[HSE06+SOC] BiCa2Ba2SbO (space group I4mm, no. 107): σa/τ (undoped, 300 K) = 0.00091 ×10¹⁸ per Ω m s, σa/τ (undoped, 600 K) = 0.11 ×10¹⁸ per Ω m s, σa/τ (undoped, 900 K) = 0.64 ×10¹⁸ per Ω m s, intrinsic electrical conductivity in the c direction divided by the relaxation time at 300 K = 6.3e-05 ×10¹⁸ per Ω m s, intrinsic electrical conductivity in the c direction divided by the relaxation time at 600 K = 0.0073 ×10¹⁸ per Ω m s, intrinsic electrical conductivity in the c direction divided by the relaxation time at 900 K = 0.041 ×10¹⁸ per Ω m s
[r2SCAN+SOC] MgCu2SiTe3S (space group Cm, no. 8) (remark: The undoped crystal's own electrons and holes change the coefficient by 10 μV/K or more up to 10¹⁸ per cm³ at 900 K, and the second set's often at heavier doping and lower temperature too. Those values hang on the gap, and on giving electrons and holes the same relaxation time. r2SCAN usually makes a gap too narrow. HSE06 gives these bands a gap of 1.62 eV): intrinsic conductivity per unit relaxation time (σ/τ) at T = 600 K = 8e-05 ×10¹⁸ per Ω m s, intrinsic conductivity per unit relaxation time (σ/τ) at T = 900 K = 0.0064 ×10¹⁸ per Ω m s
[r2SCAN+SOC] Sc2Rh5GaB2 (space group P4/mbm) (remark: The undoped crystal's own electrons and holes change the coefficient by 10 μV/K or more up to 10²¹ per cm³ at 300 K, up to 10²¹ at 600 K and up to 10²¹ at 900 K, and the second set's often at heavier doping and lower temperature too. Those values hang on the overlap, and on giving electrons and holes the same relaxation time. r2SCAN can close a real gap. HSE06 gives these bands no gap): intrinsic conductivity per unit relaxation time (σ/τ) at T = 300 K = 130 ×10¹⁸ per Ω m s, intrinsic conductivity per unit relaxation time (σ/τ) at T = 600 K = 130 ×10¹⁸ per Ω m s, intrinsic conductivity per unit relaxation time (σ/τ) at T = 900 K = 120 ×10¹⁸ per Ω m s
[HSE06+SOC] RhAsP (space group P2_1/c, no. 14): electrical conductivity per relaxation time σ/τ of the undoped material in its most conductive direction at 600 K = 0.0061 ×10¹⁸ per Ω m s, electrical conductivity per relaxation time σ/τ of the undoped material in its most conductive direction at 900 K = 0.18 ×10¹⁸ per Ω m s, electrical conductivity divided by relaxation time (undoped, second-best conducting axis, 600 K) = 0.0048 ×10¹⁸ per Ω m s, electrical conductivity divided by relaxation time (undoped, second-best conducting axis, 900 K) = 0.14 ×10¹⁸ per Ω m s, undoped electrical conductivity normalised by relaxation time τ (third principal axis, 600 K) = 0.0032 ×10¹⁸ per Ω m s, undoped electrical conductivity normalised by relaxation time τ (third principal axis, 900 K) = 0.098 ×10¹⁸ per Ω m s
[r2SCAN+SOC] InTeS (space group P2_1/c, no. 14) (remark: The undoped crystal's own electrons and holes change the coefficient by 10 μV/K or more up to 10¹⁹ per cm³ at 300 K, up to 10²⁰ at 600 K and up to 10²⁰ at 900 K, and the second set's often at heavier doping and lower temperature too. Those values hang on the gap, and on giving electrons and holes the same relaxation time. r2SCAN usually makes a gap too narrow. HSE06 gives these bands a gap of 0.46 eV): intrinsic conductivity per unit relaxation time (σ/τ) at T = 300 K = 0.39 ×10¹⁸ per Ω m s, intrinsic conductivity per unit relaxation time (σ/τ) at T = 600 K = 3.1 ×10¹⁸ per Ω m s, intrinsic conductivity per unit relaxation time (σ/τ) at T = 900 K = 7.6 ×10¹⁸ per Ω m s
[HSE06+SOC] SnSr4Te5 (space group I4/mmm, no. 139): intrinsic conductivity per unit relaxation time (σ/τ) at T = 600 K = 0.00029 ×10¹⁸ per Ω m s, intrinsic conductivity per unit relaxation time (σ/τ) at T = 900 K = 0.014 ×10¹⁸ per Ω m s
[r2SCAN+SOC] LiNbO2 (space group P63/mmc): intrinsic conductivity per unit relaxation time (σ/τ) at T = 900 K = 0.00015 ×10¹⁸ per Ω m s
[HSE06+SOC] InSr (space group Fdd2, no. 43): intrinsic conductivity per unit relaxation time (σ/τ) at T = 300 K = 17 ×10¹⁸ per Ω m s, intrinsic conductivity per unit relaxation time (σ/τ) at T = 600 K = 23 ×10¹⁸ per Ω m s, intrinsic conductivity per unit relaxation time (σ/τ) at T = 900 K = 31 ×10¹⁸ per Ω m s
[HSE06+SOC] BiRhZr (space group F-43m, no. 216): intrinsic conductivity per unit relaxation time (σ/τ) at T = 600 K = 7.1e-05 ×10¹⁸ per Ω m s, intrinsic conductivity per unit relaxation time (σ/τ) at T = 900 K = 0.0073 ×10¹⁸ per Ω m s
[HSE06+SOC] HfInAgS4 (space group Imma, no. 74): intrinsic conductivity per unit relaxation time (σ/τ) at T = 900 K = 0.00044 ×10¹⁸ per Ω m s
[r2SCAN+SOC] Ag6SiO4(SO4) (space group I41/amd) (remark: The undoped crystal's own electrons and holes change the coefficient by 10 μV/K or more up to 10¹⁹ per cm³ at 300 K, up to 10²⁰ at 600 K and up to 10²⁰ at 900 K, and the second set's often at heavier doping and lower temperature too. Those values, of which some even have their sign reversed, hang on the gap, and on giving electrons and holes the same relaxation time. r2SCAN usually makes a gap too narrow. HSE06 gives these bands a gap of 0.90 eV): intrinsic conductivity per unit relaxation time (σ/τ) at T = 300 K = 0.24 ×10¹⁸ per Ω m s, intrinsic conductivity per unit relaxation time (σ/τ) at T = 600 K = 1.5 ×10¹⁸ per Ω m s, intrinsic conductivity per unit relaxation time (σ/τ) at T = 900 K = 3.4 ×10¹⁸ per Ω m s
[r2SCAN+SOC] Y4Te3S4 (space group C2/m, no. 12): electrical conductivity per relaxation time σ/τ of the undoped material in its most conductive direction at 900 K = 0.0028 ×10¹⁸ per Ω m s, electrical conductivity divided by relaxation time (undoped, second-best conducting axis, 900 K) = 0.00027 ×10¹⁸ per Ω m s, undoped electrical conductivity normalised by relaxation time τ (third principal axis, 900 K) = 0.00014 ×10¹⁸ per Ω m s
[HSE06+SOC] Sb2Te3 (space group C2/m): intrinsic conductivity per unit relaxation time (σ/τ) at T = 300 K = 0.0012 ×10¹⁸ per Ω m s, intrinsic conductivity per unit relaxation time (σ/τ) at T = 600 K = 0.15 ×10¹⁸ per Ω m s, intrinsic conductivity per unit relaxation time (σ/τ) at T = 900 K = 0.99 ×10¹⁸ per Ω m s
[r2SCAN+SOC] SnAu2S3 (space group Cmc2_1, no. 36): σa/τ (undoped, 900 K) = 0.0015 ×10¹⁸ per Ω m s, ratio of b-axis electrical conductivity to relaxation time at 900 K without doping = 0.0019 ×10¹⁸ per Ω m s, intrinsic electrical conductivity in the c direction divided by the relaxation time at 900 K = 0.0026 ×10¹⁸ per Ω m s
[r2SCAN+SOC] β-mercuric chromate: σa/τ (undoped, 900 K) = 0.00011 ×10¹⁸ per Ω m s, ratio of b-axis electrical conductivity to relaxation time at 900 K without doping = 0.00020 ×10¹⁸ per Ω m s, intrinsic electrical conductivity in the c direction divided by the relaxation time at 900 K = 0.00036 ×10¹⁸ per Ω m s
[r2SCAN+SOC] SnIn2MgAs4 (space group I-42m, no. 121) (remark: The undoped crystal's own electrons and holes change the coefficient by 10 μV/K or more up to 10¹⁸ per cm³ at 600 K and up to 10¹⁹ at 900 K, and the second set's often at heavier doping and lower temperature too. Those values hang on the gap, and on giving electrons and holes the same relaxation time. r2SCAN usually makes a gap too narrow. HSE06 gives these bands a gap of 0.85 eV): intrinsic conductivity per unit relaxation time (σ/τ) at T = 300 K = 2e-05 ×10¹⁸ per Ω m s, intrinsic conductivity per unit relaxation time (σ/τ) at T = 600 K = 0.014 ×10¹⁸ per Ω m s, intrinsic conductivity per unit relaxation time (σ/τ) at T = 900 K = 0.16 ×10¹⁸ per Ω m s
[r2SCAN+SOC] barium indate (space group Ima2, no. 46): intrinsic conductivity per unit relaxation time (σ/τ) at T = 900 K = 0.00094 ×10¹⁸ per Ω m s
[r2SCAN+SOC] half-Heusler PbAuDy (remark: The undoped crystal's own electrons and holes change the coefficient by 10 μV/K or more up to 10²⁰ per cm³ at 300 K, up to 10²⁰ at 600 K and up to 10²⁰ at 900 K, and the second set's often at heavier doping and lower temperature too. Those values, of which some even have their sign reversed, hang on the overlap, and on giving electrons and holes the same relaxation time. r2SCAN can close a real gap. In the DFT code and without spin-orbit coupling, HSE06 gives these bands no gap): intrinsic conductivity per unit relaxation time (σ/τ) at T = 300 K = 9.8 ×10¹⁸ per Ω m s, intrinsic conductivity per unit relaxation time (σ/τ) at T = 600 K = 14 ×10¹⁸ per Ω m s, intrinsic conductivity per unit relaxation time (σ/τ) at T = 900 K = 19 ×10¹⁸ per Ω m s
[r2SCAN+SOC] potassium diuranate (space group P2_1/c, no. 14): intrinsic conductivity per unit relaxation time (σ/τ) at T = 900 K = 0.00055 ×10¹⁸ per Ω m s
[HSE06+SOC] Ca3Te2S (space group P-3m1, no. 164): σa/τ (undoped, 900 K) = 6.2e-05 ×10¹⁸ per Ω m s, intrinsic electrical conductivity in the c direction divided by the relaxation time at 900 K = 3.7e-05 ×10¹⁸ per Ω m s
[r2SCAN+SOC] Bi2Ni4Zr3Sb2 (space group I-42m, no. 121) (remark: The undoped crystal's own electrons and holes change the coefficient by 10 μV/K or more up to 10¹⁸ per cm³ at 600 K and up to 10¹⁹ at 900 K, and the second set's often at heavier doping and lower temperature too. Those values, of which some even have their sign reversed, hang on the gap, and on giving electrons and holes the same relaxation time. HSE06 gives these bands a gap of 0.59 eV): intrinsic conductivity per unit relaxation time (σ/τ) at T = 300 K = 5.1e-05 ×10¹⁸ per Ω m s, intrinsic conductivity per unit relaxation time (σ/τ) at T = 600 K = 0.035 ×10¹⁸ per Ω m s, intrinsic conductivity per unit relaxation time (σ/τ) at T = 900 K = 0.40 ×10¹⁸ per Ω m s
[HSE06+SOC] SnMgCu2Te4 (space group I-42m, no. 121): σa/τ (undoped, 600 K) = 0.0038 ×10¹⁸ per Ω m s, σa/τ (undoped, 900 K) = 0.079 ×10¹⁸ per Ω m s, intrinsic electrical conductivity in the c direction divided by the relaxation time at 600 K = 0.0033 ×10¹⁸ per Ω m s, intrinsic electrical conductivity in the c direction divided by the relaxation time at 900 K = 0.064 ×10¹⁸ per Ω m s
[HSE06+SOC] MgZn2-type Al2Hf: intrinsic conductivity per unit relaxation time (σ/τ) at T = 300 K = 81 ×10¹⁸ per Ω m s, intrinsic conductivity per unit relaxation time (σ/τ) at T = 600 K = 97 ×10¹⁸ per Ω m s, intrinsic conductivity per unit relaxation time (σ/τ) at T = 900 K = 110 ×10¹⁸ per Ω m s
[HSE06+SOC] AlCuGeSe4 (space group I-4, no. 82): intrinsic conductivity per unit relaxation time (σ/τ) at T = 900 K = 4.8e-05 ×10¹⁸ per Ω m s